Mo2S3Se, P(S) (site 2 of 3) in a sheet, 8.33% P doping; PBEsol (remark: doubtful); vacuum work function: 5.61 eV
AlCu(11-20) surface in R-3m, no. 166, 5.5 Å thin film; LDA; vacuum work function: 4.00 eV
NiZnSn2 in P-3m1, (11-20) surface, 8.3 Å film; LDA; vacuum work function: 4.70 eV
B2 YIr(110) surface in Pm-3m, no. 221, 14.3 Å thin film; LDA; vacuum work function: 3.50 eV
Ag3Sn(100) surface in Pmmn, no. 59, 4.8 Å thin film; PBE; vacuum work function: 4.36 eV
TiNbO4, (100) slab, t_film ≈ 10 Å, surface ∥ parent {110}_tet; RPBE; vacuum work function: 4.79 eV
AuCuIn2(10-10) surface in P-3m1, no. 164, 14.6 Å thin film; PBEsol; vacuum work function: 3.98 eV
L12 HfAl3(111) surface, 21.1 Å thin film; r2SCAN; vacuum work function: 4.41 eV
NbNi2In(110) surface in P4/mmm, no. 123, 6.6 Å thin film; PBEsol; vacuum work function: 4.38 eV
WMo(001) surface in Pmmm, no. 47, 6.7 Å thin film; PW91; vacuum work function: 4.77 eV
3R-ZnIn2S4, two-dimensional (2D) nanosheet, 1L nanosheet; PBE+D3(BJ) (remark: doubtful); vacuum work function: 4.08 eV
Pt2CdZn in P4/mmm, (110) surface, 6.1 Å film; LDA; vacuum work function: 4.76 eV
NiAuSn2(11-20) surface in P-3m1, no. 164, 8.3 Å thin film; rSCAN; vacuum work function: 4.69 eV
W2Mo(010) surface in Cmmm, no. 65, 9.5 Å thin film; PBE; vacuum work function: 4.03 eV
MgFe2O3, (001) slab, ca. 13 Å thick, outermost iron exchanged for cobalt; PBE+D2; vacuum work function: 3.88 eV
WS2, two-dimensional (2D) nanosheet; PBE; vacuum work function: 5.56 eV